DFT results

Q: What does HSE06 hybrid DFT give for barium yttrium nickel oxide (BaY2NiO5) [P4/mbm, no. 127]?
A: The bulk modulus K at the HSE06 level is 154 GPa, the G_HSE06 is 84 GPa and the Young's modulus E from the HSE06 hybrid functional is 212 GPa.

Task: estimate the HSE06 hybrid DFT result for K2SrCl4 [I-42d].
Answer: calculated smallest direct band-gap energy E_g,dir 6.56 eV

Q: What does DFT (PBEsol) give for EuMg2 [P63/mmc]?
A: The ΔE(f → empty bands) in the Hubbard-I limit is 1.0 eV.

Q: What does r2SCAN meta-GGA give for NpGa2Ge [P4/mmm]?
A: The calculated band gap is 0.00 eV.